DFT (PBEsol) gives Na2TlBiI4Br2 (P1) (remark: without LO-TO splitting) a top optical phonon of 152 cm-1.

PET-OMat-S (machine-learned potential) predicts that TaTiGeSi₃ (C2) (remark: without LO-TO splitting) has a top optical phonon of 389 cm-1.

r²SCAN+D4 gives RbClF₂ (R3̄m) (on the lattice of CsClF2) (remark: without LO-TO splitting) a top optical phonon of 444 cm-1.

DFT (PBEsol) gives BeMgZn₂S₄ (P4̄2m) (remark: without LO-TO splitting) a top optical phonon of 498 cm-1.

HSE06 hybrid DFT gives SrPdZnAl2 (I4mm) (remark: without LO-TO splitting) a top optical phonon of 267 cm-1.

PET-OMat-S (machine-learned potential) gives ordered MgSe₀.₁₂₅Te₀.₈₇₅ (P3m1) (remark: without LO-TO splitting) a top optical phonon of 290 cm-1.

DFT (PBEsol) predicts that MgIn₂TiO₆ (R3) (remark: without LO-TO splitting) has a top optical phonon of 661 cm-1.

r2SCAN meta-GGA predicts that PdGe (P2₁3) (at 15 GPa) (remark: without LO-TO splitting) has a top optical phonon of 217 cm-1.

PET-OMAD-S (machine-learned potential) predicts that SrMgZnAl (F4̄3m) (at 1.5 GPa) (remark: without LO-TO splitting) has a top optical phonon of 230 cm-1.

r2SCAN meta-GGA gives Mg₄Pt₃AuGa₂ (C2) (remark: without LO-TO splitting) a top optical phonon of 291 cm-1.

DFT (PBEsol) gives In₂BSb₃ (I4̄m2) (remark: without LO-TO splitting) a top optical phonon of 452 cm-1.

SevenNet-l3i5 (machine-learned potential) gives Mg3Hf2ZrO9 (Cmmm) (remark: without LO-TO splitting) a top optical phonon of 876 cm-1.